{"formula": "(110)-oriented RhIr5 surface", "sg": "Amm2, #38", "case": "4.6 Å film", "xc": "DFT (PBEsol)", "work function [eV]": 5.37}
{"formula": "PdPtTe3S", "case": "Ni substituting for Pt in a sheet, 1 in 4", "xc": "rVV10", "remark": "doubtful", "work function [eV]": 4.64}
{"formula": "(100)-oriented Ga2TiZr2 surface", "sg": "P4/mbm, #127", "case": "10.5 Å film", "xc": "BEEF-vdW", "work function [eV]": 3.96}
{"formula": "AlCoFe4", "case": "film, in (110) orientation,, about 8 Å thick, with In for the outermost Al", "xc": "DFT (r2SCAN)", "work function [eV]": 4.57}
{"formula": "(001)-oriented Al2CuAu6 surface", "sg": "Fmmm, #69", "case": "18.6 Å film", "xc": "DFT (r2SCAN)", "work function [eV]": 4.74}
{"formula": "Mg2Pd3Zn", "sg": "P4/mmm", "case": "(110) surface, 8.4 Å film", "xc": "WC", "work function [eV]": 4.15}
{"formula": "(10-10)-oriented La4AsTe3 surface", "sg": "R-3m, #166", "case": "3.8 Å film", "xc": "rev-vdW-DF2", "work function [eV]": 3.31}
{"formula": "BaAg2GaSn", "sg": "P4/nmm", "case": "(100) surface, 9.5 Å film", "xc": "hybrid DFT (HSE06)", "work function [eV]": 3.50}